First-principles data

strontium copper iron arsenide (Sr3Cu2Fe2As4) [P-3m1], neutral Fe-on-Cu antisite, vs. pure elements, 33 atoms/cell
functional: MACE-MPA-0 (machine-learned potential)
defect formation enthalpy ΔH_f: 1.22 eV

intermetallic Ti3NbRu4 [P4/mmm], neutral interstitial B, vs. pure elements, 32 atoms/cell
functional: PET-OMat-S (machine-learned potential)
defect formation enthalpy ΔH_f: 0.62 eV

intermetallic NiCu6Zn [P4/mmm], neutral Ni-on-Zn antisite, vs. pure elements, 32 atoms/cell
functional: BLYP
remark: doubtful: it includes the strain energy of another functional's geometry
defect formation enthalpy ΔH_f: 0.13 eV

Sc7Ge2Te2 [Imm2], neutral Te vacancy (7-fold site), vs. pure elements, 33 atoms/cell
functional: GGA-PBEsol
defect formation enthalpy ΔH_f: 3.71 eV

hafnium zirconium tantalum nitride (HfZr2TaN4) [P3m1], neutral Zr vacancy (site 2 of 2), vs. pure elements, 32 atoms/cell
functional: MACE-MPA-0 (machine-learned potential)
defect formation enthalpy ΔH_f: 3.45 eV

intermetallic ScZr2Zn3 [P4/mmm], neutral Zr vacancy, vs. pure elements, 24 atoms/cell
functional: r²SCAN
defect formation enthalpy ΔH_f: 2.24 eV

Cu2Cr3SbSe8 [R-3m], neutral Se vacancy (next to 2 Cr, 1 Cu and 1 Sb), vs. pure elements, 28 atoms/cell
functional: r2SCAN+rVV10
remark: doubtful: it includes the strain energy of another functional's geometry
defect formation enthalpy ΔH_f: 2.20 eV

intermetallic Pt12Pd3Ga [P4/mmm], neutral Pd vacancy (site 1 of 2), vs. pure elements, 32 atoms/cell
functional: GGA-PBEsol
defect formation enthalpy ΔH_f: 0.98 eV